{"compound": "U2Ir2Sn", "space_group": "P4/mbm", "system": "neutral U vacancy, 30-atom cell, from the pure elements", "method": "DFT (r2SCAN)", "remark": "doubtful", "formation energy [eV]": 3.11}
{"compound": "ordered GaAs₀.₈Sb₀.₂", "space_group": "No. 82", "system": "Zn replacing Ga (next to 4 As), 1 in every 20 substituted", "method": "DFT (LDA)", "remark": "doubtful: it includes the strain energy of another functional's geometry", "substitution energy [eV]": 0.47}
{"compound": "La₂Rh₃AlSi₄", "space_group": "No. 115", "system": "neutral Si monovacancy (site 2 of 3), 30-atom host supercell", "method": "DFT (r2SCAN)", "remark": "doubtful: the average over energy may be far from the value at the Fermi level itself, and can even change the other way", "density of states within about 0.4 eV of the Fermi level [states/eV per atom]": 0.528}
{"compound": "Mo₁₀Si₅P", "space_group": "No. 5", "system": "neutral Mo monovacancy (15-fold site), 32-atom host supercell", "method": "DFT-PBEsol", "density of states within about 0.4 eV of the Fermi level [states/eV per atom]": 0.641}